Crystal  Space group  System  Theory  Result
Co3Si  I4/mcm  (101) surface, 8.0 Å film  DFT-PBEsol  density of states within about 0.2 eV of the Fermi level 1.219 states/eV per atom; spin polarisation near the Fermi level -59.73 %; largest spin moment on one atom 1.657 μB
TaTe₅  Cmcm  2D sheet, 2 monolayers  HSE06+D3(BJ)  calculated band gap 0.00 eV